Crystal, System, Theory, Remark, Result
amorphous In-Zn mixed oxide with a molar In-to-Zn ratio of 2:1, "Zn atom (bonded to 4 O; 3.80 Å from the defect) at an O vacancy holding two H (charge 0; as two H on metals; the missing O was bonded to 4 In; nearest metals In at 2.1 Å, In at 2.2 Å, In at 2.7 Å, In at 3.0 Å and In at 3.5 Å)", LAK on r²SCAN geometries, such values missed their lab check; a learned potential made the glass; the structure isn't a minimum in HSE06, C_Q(⁶⁷Zn) -15.2 MHz
InGaZnO4 in a low-density amorphous state at 5.24 g/cm³, "Zn atom (bonded to 4 O; 3.16 Å from the defect) at interstitial H (charge -1; as H on metal; nearest metals Ga at 1.6 Å, Zn at 3.1 Å, Zn at 3.2 Å, Ga at 3.2 Å and Zn at 3.3 Å)", LAK on r²SCAN geometries, such values missed their lab check; a learned potential made the glass; usually not the lowest form at this charge, C_Q(⁶⁷Zn) 23.3 MHz
amorphous In-Ga-Zn oxide (In:Ga:Zn = 1:1:2), "Zn atom (bonded to 5 O; 2.82 Å from the defect) at interstitial H (charge -1; as a hydroxyl; nearest metals Zn at 2.3 Å, In at 2.5 Å, In at 2.8 Å, Zn at 2.8 Å and Ga at 3.1 Å)", r²SCAN, "such values missed their lab check; a learned potential made the glass; it may ionize in a larger cell; metals trap two of the electrons, and in HSE06 such forms are almost never as stable as charge +1; includes a lasting rearrangement of the glass", C_Q(⁶⁷Zn) 15.7 MHz; quadrupolar asymmetry parameter η_Q 0.79
amorphous oxide with a metal composition of In:Ga:Zn = 2:1:1, "Zn atom (bonded to 4 O at 1.94 to 2.05 Å), quenched structure 4, no defects", LAK on r²SCAN geometries, such values missed their lab check; a learned potential made the glass, C_Q(⁶⁷Zn) 25.1 MHz
amorphous In-Ga-Zn oxide (In:Ga:Zn = 3:1:2), "Zn atom (bonded to 4 O; 2.33 Å from the defect) at interstitial H (charge -1; as a hydroxyl; nearest metals Zn at 2.3 Å, Zn at 2.5 Å, In at 2.6 Å, In at 2.6 Å and In at 2.9 Å)", LAK on r²SCAN geometries, "such values missed their lab check; a learned potential made the glass; it may ionize in a larger cell; metals trap two of the electrons, and in HSE06 such forms are almost never as stable as charge +1", C_Q(⁶⁷Zn) 17.4 MHz
amorphous In-Zn mixed oxide with a molar In-to-Zn ratio of 1:1, "Zn atom (with a share of the trapped electrons; neighbours O at 1.93, 1.95 and 2.02 Å; nearest metal In at 2.64 Å; 2.88 Å from the defect) at interstitial H (charge -1; as a hydroxyl; nearest metals Zn at 2.4 Å, Zn at 2.6 Å, Zn at 2.7 Å, Zn at 2.7 Å and Zn at 2.9 Å)", r²SCAN, "such values missed their lab check; a learned potential made the glass; it may ionize in a larger cell; metals trap two of the electrons, and in HSE06 such forms are almost never as stable as charge +1; includes a lasting rearrangement of the glass", C_Q(⁶⁷Zn) 10.7 MHz; quadrupolar asymmetry parameter η_Q 0.26
amorphous Ga-Zn mixed oxide with a molar Ga-to-Zn ratio of 1:1, "Zn atom (bonded to 4 O; 3.88 Å from the defect) at interstitial H (charge +1; as a hydroxyl; nearest metals Ga at 2.4 Å, Ga at 2.4 Å, Ga at 2.9 Å, Ga at 3.1 Å and Ga at 3.7 Å)", r²SCAN, such values missed their lab check; a learned potential made the glass, C_Q(⁶⁷Zn) -29.9 MHz; quadrupolar asymmetry parameter η_Q 0.83
amorphous oxide with a metal composition of In:Ga:Zn = 5:1:3, "Zn atom (bonded to 4 O at 1.90 to 1.99 Å), quenched structure 1, no defects", r²SCAN, such values missed their lab check; a learned potential made the glass, C_Q(⁶⁷Zn) -15.5 MHz; quadrupolar asymmetry parameter η_Q 0.77
amorphous oxide with a metal composition of In:Ga:Zn = 1:1:4, "Zn atom (bonded to 4 O at 1.95 to 2.02 Å), quenched structure 4, no defects", r²SCAN with semicore states, such values missed their lab check; a learned potential made the glass, C_Q(⁶⁷Zn) -20.0 MHz
amorphous oxide with a metal composition of In:Ga:Zn = 1:3:2, "Zn atom (bonded to 5 O; 3.85 Å from the defect) at an O vacancy holding one H (charge +1; as H on metal; the missing O was bonded to 1 In and 2 Ga; nearest metals Ga at 1.8 Å, In at 2.1 Å, Ga at 2.8 Å, Ga at 3.2 Å and Ga at 3.2 Å)", HSE06 on r²SCAN geometries, such values missed their lab check; a learned potential made the glass, C_Q(⁶⁷Zn) 15.9 MHz
amorphous oxide with a metal composition of In:Ga:Zn = 1:3:6, "Zn atom (bonded to 5 O; 2.64 Å from the defect) at interstitial H (charge -1; as a hydroxyl; nearest metals Ga at 2.3 Å, Zn at 2.4 Å, Zn at 2.5 Å, Zn at 2.6 Å and Zn at 2.6 Å)", HSE06 on r²SCAN geometries, "such values missed their lab check; a learned potential made the glass; metals trap two of the electrons, and in HSE06 such forms are almost never as stable as charge +1; includes a lasting rearrangement of the glass; the sign means little, as η is near 1", C_Q(⁶⁷Zn) -16.4 MHz
amorphous Ga-Zn mixed oxide with a molar Ga-to-Zn ratio of 1:2, "Zn atom (bonded to 4 O and 1 H; to 4 O without the defect; 1.79 Å from the defect) at interstitial H (charge -1; as H on metal; nearest metals Zn at 1.6 Å, Zn at 1.8 Å, Ga at 2.8 Å, Ga at 2.9 Å and Ga at 3.1 Å)", HSE06 on r²SCAN geometries, such values missed their lab check; a learned potential made the glass; usually not the lowest form at this charge, C_Q(⁶⁷Zn) 10.8 MHz
amorphous In-Zn mixed oxide with a molar In-to-Zn ratio of 1:3, "Zn atom (bonded to 4 O; 3.35 Å from the defect) (the higher in coupling of 2 such) at an O vacancy (charge +2; the missing O was bonded to 1 In and 3 Zn; nearest metals Zn at 1.7 Å, In at 2.0 Å, Zn at 2.6 Å, Zn at 3.1 Å and Zn at 3.2 Å)", LAK on r²SCAN geometries, such values missed their lab check; a learned potential made the glass, C_Q(⁶⁷Zn) 17.4 MHz
amorphous Ga-Zn mixed oxide with a molar Ga-to-Zn ratio of 1:5, "Zn atom (bonded to 4 O; 2.64 Å from the defect) at interstitial H (charge -1; as a hydroxyl; nearest metals Zn at 2.4 Å, Zn at 2.4 Å, Zn at 2.6 Å, Zn at 2.6 Å and Zn at 2.7 Å)", HSE06 on r²SCAN geometries, "such values missed their lab check; a learned potential made the glass; metals trap two of the electrons, and in HSE06 such forms are almost never as stable as charge +1; includes a lasting rearrangement of the glass; the sign means little, as η is near 1", C_Q(⁶⁷Zn) 26.4 MHz
amorphous oxide with a metal composition of In:Ga:Zn = 5:1:6, "Zn atom (bonded to 4 O and 1 H; to 4 O without the defect; 1.77 Å from the defect) at interstitial H (charge -1; as H on metal; nearest metals Zn at 1.7 Å, Zn at 1.7 Å, Zn at 1.8 Å, In at 2.9 Å and Zn at 3.3 Å)", HSE06 on r²SCAN geometries, such values missed their lab check; a learned potential made the glass; usually not the lowest form at this charge; includes a lasting rearrangement of the glass, C_Q(⁶⁷Zn) 29.5 MHz
amorphous In-Zn mixed oxide with a molar In-to-Zn ratio of 1:5, "Zn atom (bonded to 4 O; 3.16 Å from the defect) at an O vacancy (charge +2; the missing O was bonded to 2 In and 2 Zn; nearest metals In at 1.8 Å, Zn at 2.2 Å, Zn at 2.5 Å, In at 2.9 Å and Zn at 3.2 Å)", HSE06 on r²SCAN geometries, such values missed their lab check; a learned potential made the glass, C_Q(⁶⁷Zn) 17.0 MHz
amorphous In-Zn mixed oxide with a molar In-to-Zn ratio of 1:2, "Zn atom (bonded to 5 O; 2.87 Å from the defect) at an O vacancy holding one H (charge +1; as H on metal; the missing O was bonded to 4 In; nearest metals In at 1.9 Å, In at 2.2 Å, In at 2.5 Å, Zn at 2.9 Å and In at 2.9 Å)", LAK on r²SCAN geometries, such values missed their lab check; a learned potential made the glass, C_Q(⁶⁷Zn) 13.1 MHz
amorphous oxide with a metal composition of In:Ga:Zn = 2:3:1, "Zn atom (bonded to 4 O; 3.48 Å from the defect) at an O vacancy (charge +2; the missing O was bonded to 1 In, 1 Ga and 1 Zn; nearest metals In at 2.8 Å, Zn at 2.9 Å, Ga at 3.1 Å, In at 3.3 Å and Ga at 3.5 Å)", r²SCAN, such values missed their lab check; a learned potential made the glass; includes a lasting rearrangement of the glass, C_Q(⁶⁷Zn) 20.5 MHz; quadrupolar asymmetry parameter η_Q 0.43
amorphous In-Zn oxide (In:Zn = 5:1), "Zn atom (bonded to 4 O at 1.92 to 2.00 Å), defect-free, quenched sample 2", LAK on r²SCAN geometries, such values missed their lab check; a learned potential made the glass, C_Q(⁶⁷Zn) -21.1 MHz